Computed values

[HSE06 hybrid DFT] LiCa2InSi2 in Pnma, no. 62: calculated least direct gap = 0.27 eV
[r2SCAN meta-GGA] RbCrO2 in R-3m, (0001) surface: adsorption energy of whole H2 in r2SCAN = -0.16 eV
[r2SCAN meta-GGA] Mg2As2O7 (magnesium pyroarsenate) in P2_1/c, no. 14: hole self-trapping energy = 1.14 eV, depth of the self-trapped hole's level = 3.03 eV, depth of the level of a hole self-trapped on O = 3.03 eV
[r2SCAN meta-GGA] YNi2Si2 in I4/mmm, (105) surface, no spin: surface energy = 1.77 J/m²